First-principles data

## Ge dangling bond (backed by two Si and one Ge) with added NH2 near the interface of SiO2 on relaxed Si0.5Ge0.5(001), 0.9 Å into the Si0.5Ge0.5 from interface 1
HISS results
remark: one site in one model; a lower structure may be missing; the passivant also bonds to other atoms; its rebonding leaves an atom further out short of a bond; the same calculation in HSE06 missed its lab check
transition level above valence band of Si0.5Ge0.5 (+1/0): 0.08 eV